DFT results

At the r2SCAN+rVV10 level, the reaction Nb-O + CH3OH → Nb-OCH3 + H-O of one molecule with one Nb-O bond in Nb₂O₅ glass (in the product state after cleavage of one typical Nb–O bond (length 1.83 Å, Nb–O–Nb angle 136°, Nb center bound to 5 O, departing O to 2 Nb)) (remark: a learned potential made the glass; other bonds change too; the attacked bond doesn't fully break; the search may have missed a lower form) shows a Bader charge on the attacked Nb atom of 2.84 e, a Bader charge on the leaving O atom of -1.28 e, an AIM charge on the oxygen atom from the reactant molecule of -1.16 e and an AIM charge on the hydrogen atom being transferred of 0.67 e.